Within WC, CdAl<sub>4</sub>SbAs<sub>2</sub>PSe (space group Pm) (remark: doubtful: it includes the strain energy of another functional's geometry) is found to have a ΔE<sub>mix</sub> vs. Pm CdAl<sub>4</sub>SbAs<sub>3</sub>Se and Pm CdAl<sub>4</sub>SbP<sub>3</sub>Se of -0.453 meV per atom.